First-principles data

Formula; Symmetry; Method; Main component V_zz of the EFG tensor at Ba [×10²¹ V/m²]; EFG asymmetry (Ba); Ba NQCC (absolute value) [MHz]; Frequency of the uppermost Ba NQR line [MHz]; Main component V_zz of the EFG tensor at Lu [×10²¹ V/m²]; EFG asymmetry (Lu)
rhombohedral Ba2LuWO6; R-3m, no. 166; r2SCAN+U; -2.78; 0.00; 15.9; 7.95; -0.91; 0.02